crystal & case & method & remark & initial-state Zn 1s binding-energy shift (relative to its element's mean in the defect-free film) [eV] & initial-state Zn 1s binding-energy shift (relative to the same atom without the defect) [eV] \\
\hline
amorphous InGaZnO4 of low density (4.75 g/cm³) & Zn atom (bonded to 4 O; 2.88 Å from the defect) at interstitial H (charge +1; as a hydroxyl; nearest metals Ga at 2.4 Å, Ga at 2.6 Å, Zn at 2.7 Å, Zn at 2.9 Å and In at 3.2 Å) & r²SCAN & not checked against measurements; a learned potential made the glass; without the cell's charged background, about 0.2 eV higher per unit of positive charge; with the core hole its sign may differ & 0.23 & 0.46 \\